Calculated properties

When a vanadium-on-Nb substitution in niobium trialuminide in #139 is calculated with PBEsol on r2SCAN geometries (remark: not checked against measurements), the defect formation energy of dissolved V, chemical potentials fixed by bulk V and bulk Nb is 0.70 eV.
We ran B2GP-PLYP-D3(BJ)//ωB97X-D3(BJ) on the gas-phase dissociative electron attachment e⁻ + NiMe2(tmeda) → NiMe2⁻ + tmeda (tmeda: tetramethylethylenediamine) (remark: not checked against measurements; spin-contaminated) and found that its thermodynamic threshold (T = 0 K) is 0.55 eV.
We ran DD-PBE0 on HSE06 geometries on the In–vacancy complex (In(Ga)–V(Ga)) in monoclinic gallium oxide (charge -2, spin 1/2, on the Ga site with 4 O at a mean 1.84 Å and the Ga site with 6 O at a mean 2.00 Å, about Cs symmetry, nucleus: O with 2 Ga at 1.97 to 1.98 Å, with the most spin) and found that its isotropic part of the ¹⁷O hyperfine tensor is -48.1 MHz, its axial component of the ¹⁷O hyperfine tensor, (A∥ − A_iso)/2 is -136 MHz, its electric quadrupole interaction constant eQV_zz/h of O-17 is -14.8 MHz and its net unpaired spin inside the atomic Voronoi polyhedron is 0.934 electrons.
When the H3O⁺-assisted aqueous reaction of HF with the low-k SiOCH model cluster Si(OH)F2-CH3 that breaks the Si–C bond (3 more waters included explicitly, 1 mol dm⁻³ etchant with its components already associated, proceeds associatively) is calculated with DLPNO-CCSD(T)/CBS//B3LYP-D4 plus ωB97M-V/SMD solvation (remark: this method missed its lab check), the complexation free energy at 25 °C (reactant complex minus separated reactants) is 25.6 kJ mol⁻¹, the G(TS1) − G(separated reactants) for Si–F bond formation with H transfer at 25 °C is 54.5 kJ mol⁻¹, the ΔG of the adduct intermediate with respect to the separate reactants at 25 °C is 46.6 kJ mol⁻¹, the relative Gibbs free energy of transition state 2 vs. separated reactants, Si–O bond forming, Si–C bond breaking and H transfer, at 25 °C is 155.0 kJ mol⁻¹ and the ΔG(separated reactants → product complex) at 25 °C is -69.4 kJ mol⁻¹.
We ran optB88-vdW//rev-vdW-DF2 on the reaction NiCp2* + H* → Ni(Cp)* + CpH* on Ni/Si-terminated NiSi(010) (axes b < a < c) (remark: the same calculation in rev-vdW-DF2 missed its lab check; the path may rise further; a much lower path may exist; only an estimate, as no saddle converged) and found that its Ea relative to separately adsorbed reactants is 1.67 eV.
We ran ωB97X-D3(BJ) on the gas-phase protolysis Ni(EtCp)2 + HCOOH → Ni(EtCp)(HCOO) + EtCpH (EtCpH: 1-ethylcyclopentadiene) and found that its d(Ni–O) of the new bond in the first product is 2.06 angstrom, its Mayer bond order of the first product's new nickel–oxygen bond is 0.93, its q_Ni (Hirshfeld, product 1) is 0.32 e, its r_H–C (new bond in product 2) is 1.11 angstrom and its Mayer's bond order for the new hydrogen-carbon bond in the second-listed product is 0.92.
When the Mg–Sc complex (Mg(Hf)–Sc(Hf)) in o-hafnium oxide in #29 (charge 0, spin 1/2, about C1 symmetry, nucleus: Hf with 7 O at 2.03 to 2.26 Å, 4.61 Å from the atom with the most spin) is calculated with DD-PBE0 on HSE06 geometries (remark: a lower, rearranged state exists; the electron may be partly the host's own), the net unpaired spin inside the atomic Voronoi polyhedron is 0.002 electrons.
We ran HSE06 on r2SCAN geometries on an O atom (neighbours Ga at 1.86 Å (which has 4 O), Ga at 1.88 Å (4 O), Zn at 1.95 Å (4 O); 2.94 Å from the defect) at an O vacancy (charge +2; the missing O was bonded to 2 Ga and 1 Zn; nearest metals Ga at 2.3 Å, Ga at 2.5 Å, Ga at 2.6 Å, Zn at 3.1 Å and Ga at 3.4 Å) in amorphous ternary oxide containing gallium and zinc in a mole ratio of 2 to 1 (remark: such values missed their lab check; a learned potential made the glass) and found that its electric quadrupole coupling constant C_Q of the O-17 nucleus is 5.65 MHz and its EFG tensor asymmetry is 0.39.
When a surface Ta atom (bonded to 10 Ta, and to Si of the adsorbate; 0.1 Å above the adsorbate-free surface's top heavy atom) beside the adsorbed product of the step SiH3* → SiH2* + H* (earlier: SiH4 dissociates at its bond to H) on adsorbate-free Ta(110) (coverage 0.81 × 10¹⁴ cm⁻²) is calculated with RPBE ΔSCF on r2SCAN+rVV10 geometries (remark: its lab check passed, but had no case like this; the product may have lower forms), the Ta 4f7/2 binding energy (referenced to the Fermi level, calibrated to one measured line) is 22.01 eV and the EB(Ta 4f7/2) − EB(substrate Ta 4f7/2) is 0.44 eV.
When the Zn–Cr complex (Zn(Si)–Cr(i)) in silicon (charge 0, spin 2, about Cs symmetry, nucleus: Si with 4 Si at 2.33 to 2.41 Å and 1 Cr at 2.55 Å, 2.55 Å from the atom with the most spin) is calculated with r2SCAN on HSE06 geometries (remark: the isotropic part lacks core polarization), the isotropic hyperfine constant a(²⁹Si) is 9.87 MHz and the axial spin-dipolar term b of the ²⁹Si A-tensor (A∥ = a_iso + 2b) is 0.83 MHz.
We ran RPBE + harmonic transition-state theory on rescaled r2SCAN geometries and vibrations on an extra O atom in amorphous Ru50Ti50 (mean over cells, no tunneling) (remark: not checked against measurements; for H in metallic glasses such barriers are mostly above the measured ones; a learned potential made the glass; may be off by several orders of magnitude) and found that its log10 diff. coeff. (m²/s) at 25 °C is -35.4, its log10 diff. coeff. (m²/s) at 100 °C is -29.6 and its log10 diff. coeff. (m²/s) at 400 °C is -19.4.
We ran RPBE ΔSCF on r2SCAN+rVV10 geometries on an N atom (in H3NSi3; bonded to 3 Si, and to Pt of the surface) of reacted trisilylamine (split into H3NSi3 (on Pt) and 6 × H (on Pt)) on bare Pt(111) (coverage 0.94 per nm²) (remark: not checked against measurements; other products may be lower) and found that its work-function-corrected N 1s binding energy shift vs. N with 3 bonded Si neighbours in SiH3(NSi2H6) vapour (Φ of the adsorbate-free surface added) is -1.22 eV.
When the Pt monomer at an A step (square microfacet) on Rh(111) is calculated with transition-state theory on r2SCAN+rVV10 with PBEsol's prefactor (remark: this method missed its lab check on barriers; the slab's magnetism may be an artefact; the prefactor is assumed, and may be tenfold off), the push-out rate per path for descending the step at 25 °C is 290000 s⁻¹, the push-out rate per path for descending the step at 100 °C is 6.4e+06 s⁻¹, the push-out rate per path for descending the step at 250 °C is 2.2e+08 s⁻¹ and the push-out rate per path for descending the step at 400 °C is 1.6e+09 s⁻¹.
When Si on As's site at the Ga core of the Frank partial of vacancy type in gallium arsenide in #216 (b = 1/3⟨111⟩, line direction ⟨110⟩, stacking fault on (111), lowest-energy core structure found, one defect per 16.0 Å of dislocation line) is calculated with HSE06 on r2SCAN geometries (remark: not checked against measurements), the most stable charge state at the dislocation core with the Fermi level at mid-gap is -1 e and the equilibrium charge state q in the bulk for EF = E_VBM + Eg/2 is -1 e.
We ran PBEsol on HSE06 geometries on C on O's site next to Ga on Al's site in alpha-Al2O3 in R-3c (charge +3, spin 1/2, about C1 symmetry, nucleus: O with 1 C at 1.40 Å and 3 Al at 1.90 to 2.21 Å, 1.4 Å from the atom with the most spin) and found that its isotropic part of the ¹⁷O hyperfine tensor is -3.46 MHz, its axial component of the ¹⁷O hyperfine tensor, (A∥ − A_iso)/2 is -15.1 MHz, its electric quadrupole interaction constant eQV_zz/h of O-17 is -7.42 MHz and its net unpaired spin inside the atomic Voronoi polyhedron is 0.085 electrons.
We ran r2SCAN on B3 (zinc blende) Zn0.67Mg0.33O containing 8.33 at.% substitutional Li (cation-site basis) and 4.17% compensating V_O (O-site basis) (zero pressure, one Zn28Mg16Li4O46 SQS) (remark: not checked against measurements) and found that its a-axis lattice constant is 4.562 angstrom.